First-principles data

With HSE06, we obtain for tetragonal CaAg$_{2}$GaGe (space group I4mm) a lowest zone-center optical phonon frequency (negative if imaginary) of 60.65 cm^-1.

With PBEsol, we obtain for Nb4Co3Ir (space group I4/mmm) (-4.5% uniaxial strain along [110]) a lowest zone-center optical phonon frequency (negative if imaginary) of 49.57 cm^-1.

With HISS, we obtain for trigonal Nb$_{4}$W$_{3}$Mo$_{2}$ (space group P$\bar{3}$m1) an average volume per atom of 16.4 Å³ per atom.

Calculations on MoW2H3 (space group Cmcm) with MACE-MPA-0 (machine-learned potential) yield an average volume per atom of 8.9 Å³ per atom.